Crystal, Space group, System, Theory, Result
S2Te2VW, No. 156, -, r²SCAN+rVV10, density of states within about 0.2 eV of the Fermi level 0.155 states/eV per atom; spin polarisation near the Fermi level -42.59 %; largest spin moment on one atom 0.952 μB
Li8VO6, R-3, +1% biaxial strain in the (0001) plane, SCAN, largest spin moment on one atom 1.022 μB
AlTi, No. 187, at 12 GPa, AM05, density of states within about 0.2 eV of the Fermi level 1.133 states/eV per atom; mean Fermi velocity 3.182 10⁵ m/s
HfNbO4, No. 14, -, PBE, density 7.500 g/cm³; mean distance to the nearest neighbour 2.058 Å; lattice constant a 5.766 Å; lattice constant b 4.847 Å; lattice constant c 5.821 Å; β of the conventional cell 114.1 °